First-principles data

SnHgAg2S4 (space group Pmn2_1)
functional: DFT-PBE
density: 5.42 g/cm³
energy above competing phases: -14 meV/atom
cohesive energy: 2.81 eV/atom
states at Fermi level: 0.004 per eV per atom
expt.: SnHgAg2S4 (orthorhombic): density 5.774 g/cm³ (calculated from lattice parameters, X-ray)

MoSBr (space group P-1)
functional: r2SCAN+rVV10
density: 5.47 g/cm³
energy above competing phases: 94 meV/atom
cohesive energy: 4.35 eV/atom

NiMnAs (space group Pnma)
functional: DFT (r2SCAN)
density: 7.26 g/cm³
energy above competing phases: 14 meV/atom
cohesive energy: 3.98 eV/atom
states at Fermi level: 0.30 per eV per atom

ZrCoBr6 (space group P2_1)
functional: r2SCAN+U
density: 3.67 g/cm³
energy above competing phases: 25 meV/atom

LuRu2Al (space group Fm-3m)
functional: DFT (r2SCAN)
density: 10.71 g/cm³
cohesive energy: 5.60 eV/atom
states at Fermi level: 0.97 per eV per atom

RhOBr (space group Pmmn)
functional: r2SCAN+D4
density: 6.17 g/cm³
energy above competing phases: 126 meV/atom

Pt5Gd (space group P6/mmm)
functional: DFT (r2SCAN)
density: 17.28 g/cm³
energy above competing phases: -63 meV/atom
cohesive energy: 6.14 eV/atom
states at Fermi level: 0.67 per eV per atom

SbAsO3 (space group P21/c)
functional: DFT-PBE
density: 4.39 g/cm³
cohesive energy: 4.26 eV/atom

ScCu4O8 (space group I-4)
functional: DFT (r2SCAN)
density: 5.01 g/cm³
energy above competing phases: 187 meV/atom
cohesive energy: 4.29 eV/atom
states at Fermi level: 0.47 per eV per atom

Fe3Si (space group P6_3/mmc)
functional: DFT (r2SCAN)
density: 7.09 g/cm³
cohesive energy: 4.82 eV/atom
states at Fermi level: 0.56 per eV per atom
expt.: Fe3Si (D0_3, Fm-3m): density 7.25 g/cm³ (from lattice parameters)

AgO (space group P6_3/mmc)
functional: DFT-PBE
density: 7.39 g/cm³
energy above competing phases: 467 meV/atom
cohesive energy: 2.46 eV/atom
states at Fermi level: 0.60 per eV per atom
expt.: AgO (P21/c): density 7.483 g/cm³ (298 K)

Pt2HgI6 (space group P2_1/c)
functional: r2SCAN+rVV10
density: 6.98 g/cm³
cohesive energy: 2.59 eV/atom